Computed values

formula	symmetry	case	functional	remark	result
MgSnTeO6	P312	-	r2SCAN	-	static ε_r 10
AgCuGa2Se4	I-42m	-	PET-OMAD-S (machine-learned potential)	-	stiffness matrix element C44 31.70 GPa; Voigt-Reuss-Hill Poisson ratio ν_VRH 0.340; longitudinal wave velocity of the polycrystalline aggregate 4.012 km/s; transverse elastic wave velocity in the polycrystal 1.978 km/s; Debye characteristic temperature from elastic data 232.8 K
KNa4CuO2Se	P4/mmm	-	PBEsol	without LO-TO splitting	top zone-centre optical mode 654 cm^-1
Li2HgSiTe4	I-42m	-	PBEsol	doubtful	static ε_r 13
Ti4Zn	I4/mmm	biaxially strained by -2.4% in the (100) plane	PBEsol	without LO-TO splitting	top zone-centre optical mode 282 cm^-1
MgPbCdSnTe4	P2/m	-	BEEF-vdW	-	bulk modulus 40 GPa
VCoSi	F-43m	-	PBEsol	-	bulk modulus 210 GPa
Mg3Y	I4/mmm	-	PBEsol	-	phonon-limited in-plane resistivity ρ_ab at 300 K 33.41 μΩ·cm; phonon-induced electrical resistivity in the c direction at 300 K 23.20 μΩ·cm; e-ph coupling constant 0.334; electronic mean free path at T = 300 K 7.140 nm
Ir3Ru	P4/mmm	-	PBEsol	-	ρ(300 K) 6 μΩ·cm
Ag3NbS2TeSe	Cm	+1% biaxial strain in the (001) plane	PBEsol	-	static ε_r 7
Co2AlGe2	P-3m1	-	LDA	-	electronic DOS in a window of about ±0.2 eV centered on the Fermi energy 0.361 states/eV per atom
FeRu3Pt8	C2/m	-	r2SCAN	not the ground state; doubtful	E_f -0.1 eV per atom